1. Mo2P3O12 (P-1, #2): r²SCAN+U minimum phosphorus–oxygen bond distance d_min 1.50 Å, minimum molybdenum–oxygen bond distance d_min 1.88 Å
2. Zn3Fe5 (Pmm2, #25): r²SCAN closest Fe–Fe contact distance 2.50 Å, minimum iron–zinc bond distance d_min 2.56 Å
3. WNbTa2B4 (Amm2, #38): r²SCAN closest B–B contact distance 1.87 Å, minimum tungsten–boron bond distance d_min 2.36 Å, minimum tantalum–boron bond distance d_min 2.37 Å, minimum niobium–boron bond distance d_min 2.39 Å
4. BeAcCeN3 (P2_1/m, #11): r²SCAN minimum beryllium–nitrogen bond distance d_min 1.68 Å, minimum cerium–nitrogen bond distance d_min 2.34 Å, minimum actinium–nitrogen bond distance d_min 2.64 Å
5. PaSc2K3Te6 (C2/m, #12): r²SCAN+rVV10 minimum scandium–tellurium bond distance d_min 2.98 Å, minimum protactinium–tellurium bond distance d_min 3.10 Å, minimum potassium–tellurium bond distance d_min 3.40 Å
6. Pd8CuAl2 (C2/m): r²SCAN minimum palladium–aluminum bond distance d_min 2.49 Å, minimum palladium–copper bond distance d_min 2.54 Å
7. HfPdCuZn (F-43m): r²SCAN minimum hafnium–copper bond distance d_min 2.71 Å, minimum hafnium–palladium bond distance d_min 2.71 Å, minimum palladium–zinc bond distance d_min 2.71 Å
8. CuPt6Mn (P4/mmm, #123): r²SCAN minimum platinum–copper bond distance d_min 2.73 Å, closest Pt–Pt contact distance 2.73 Å, minimum manganese–platinum bond distance d_min 2.75 Å
9. Sn2NiBa3O9 (P-3m1, #164): r²SCAN+U minimum nickel–oxygen bond distance d_min 1.99 Å, minimum tin–oxygen bond distance d_min 2.05 Å, minimum barium–oxygen bond distance d_min 2.83 Å
10. ScMgNiZn (F-43m): r²SCAN minimum magnesium–nickel bond distance d_min 2.75 Å, minimum scandium–nickel bond distance d_min 2.75 Å, minimum scandium–zinc bond distance d_min 2.75 Å
11. Pu2Ti2O5Te2 (I4/mmm): r²SCAN+rVV10 minimum titanium–oxygen bond distance d_min 1.80 Å, minimum plutonium–oxygen bond distance d_min 2.41 Å, minimum plutonium–tellurium bond distance d_min 3.13 Å
12. Zn3Au2Pd (P4/mmm, #123): r²SCAN minimum palladium–zinc bond distance d_min 2.62 Å, minimum gold–zinc bond distance d_min 2.73 Å
13. SrZn2As2 (I4/mmm): r²SCAN minimum zinc–arsenic bond distance d_min 2.55 Å, minimum strontium–arsenic bond distance d_min 3.36 Å
14. AlRhZr2 (Amm2, #38): r²SCAN minimum rhodium–aluminum bond distance d_min 2.69 Å, minimum zirconium–rhodium bond distance d_min 2.76 Å
15. Fe3Co2Pt3 (Immm): r²SCAN minimum iron–cobalt bond distance d_min 2.50 Å, minimum cobalt–platinum bond distance d_min 2.58 Å, minimum iron–platinum bond distance d_min 2.65 Å
16. La6As2P3S (C2/m, #12): r²SCAN+rVV10 minimum lanthanum–phosphorus bond distance d_min 2.99 Å, minimum lanthanum–arsenic bond distance d_min 3.03 Å, minimum lanthanum–sulfur bond distance d_min 3.05 Å
17. CdHgCl2 (R-3m, #166): r²SCAN+rVV10 minimum cadmium–chlorine bond distance d_min 2.63 Å, minimum mercury–chlorine bond distance d_min 3.73 Å
18. Ag2CaGe2 (P4/nmm, #129): r²SCAN minimum silver–germanium bond distance d_min 2.50 Å, minimum calcium–germanium bond distance d_min 3.25 Å
19. SnInZr4C2 (P-6m2, #187): r²SCAN minimum zirconium–carbon bond distance d_min 2.30 Å, minimum zirconium–tin bond distance d_min 3.11 Å, minimum zirconium–indium bond distance d_min 3.17 Å
20. CoV3Zr2 (R-3m, #166): r²SCAN minimum vanadium–cobalt bond distance d_min 2.55 Å, minimum zirconium–vanadium bond distance d_min 2.97 Å
21. AuRh2Ca6 (Immm, #71): r²SCAN closest Rh–Rh contact distance 2.65 Å, minimum calcium–rhodium bond distance d_min 2.84 Å, minimum rhodium–gold bond distance d_min 2.95 Å, minimum calcium–gold bond distance d_min 3.21 Å
22. PdRhMg4 (P4/mmm, #123): r²SCAN minimum magnesium–rhodium bond distance d_min 2.67 Å, minimum magnesium–palladium bond distance d_min 2.72 Å
23. MoAcN3 (C2/c, #15): r²SCAN minimum molybdenum–nitrogen bond distance d_min 1.77 Å, minimum actinium–nitrogen bond distance d_min 2.52 Å
24. AgFrGeF6 (P312, #149): r²SCAN minimum germanium–fluorine bond distance d_min 1.81 Å, minimum silver–fluorine bond distance d_min 2.46 Å, minimum francium–fluorine bond distance d_min 3.07 Å
25. MnKP4O12 (C2/m, #12): r²SCAN+U minimum phosphorus–oxygen bond distance d_min 1.46 Å, minimum manganese–oxygen bond distance d_min 1.90 Å, minimum potassium–oxygen bond distance d_min 2.74 Å
26. Cu4Pt3Sc2 (C2/m, #12): r²SCAN closest Cu–Cu contact distance 2.66 Å, minimum platinum–copper bond distance d_min 2.68 Å, minimum scandium–platinum bond distance d_min 2.68 Å
27. Al2CuIr2VTi2 (P-4m2, #115): r²SCAN minimum copper–aluminum bond distance d_min 2.61 Å, minimum iridium–aluminum bond distance d_min 2.61 Å, minimum titanium–iridium bond distance d_min 2.64 Å, minimum titanium–vanadium bond distance d_min 2.64 Å
28. VP4O12 (C2/c, #15): r²SCAN+U minimum phosphorus–oxygen bond distance d_min 1.45 Å, minimum vanadium–oxygen bond distance d_min 1.84 Å
29. Na2RbCsI4 (P2/m, #10): r²SCAN+rVV10 minimum sodium–iodine bond distance d_min 3.24 Å, minimum rubidium–iodine bond distance d_min 3.65 Å, minimum cesium–iodine bond distance d_min 3.72 Å
30. K3Li2Ba3Al4O20B6F (P-62c, #190): r²SCAN minimum boron–oxygen bond distance d_min 1.34 Å, minimum aluminum–oxygen bond distance d_min 1.71 Å, minimum lithium–fluorine bond distance d_min 1.83 Å, minimum potassium–fluorine bond distance d_min 2.58 Å, minimum barium–oxygen bond distance d_min 2.63 Å
31. Ti5NiZn4 (P4/mmm): r²SCAN minimum titanium–nickel bond distance d_min 2.62 Å, minimum titanium–zinc bond distance d_min 2.77 Å
32. Ca3Zn8Ga (R3m): r²SCAN closest Zn–Zn contact distance 2.68 Å, minimum zinc–gallium bond distance d_min 3.01 Å, minimum calcium–zinc bond distance d_min 3.09 Å